crystal; case; method; remark; NQCC C_Q for ¹⁷O [MHz]
low-density amorphous InGaZnO4 (4.75 g/cm³); O atom (bonded to 2 In and 1 Ga at 1.81 to 2.12 Å), non-defective cell, melt-quench realization 8; LAK on r2SCAN geometries; "such values missed their lab check; a learned potential made the glass"; 4.23